Crystal  Space group  Theory  Result
tetragonal IrScSi₃  I4mm, tetragonal  PBE  N(E) within ~0.2 eV of EF 0.307 states/eV per atom; modulus of rigidity (Hill average) 39.26 GPa; aggregate Young's modulus Y (VRH) 107.0 GPa; elastic stiffness c11 172.2 GPa; elastic stiffness c12 92.71 GPa; elastic stiffness c13 105.1 GPa
orthorhombic Ca₃P₄  Fdd2, orthorhombic  PBE  lowest optical phonon frequency at Γ (imaginary shown as negative) 99.29 1/cm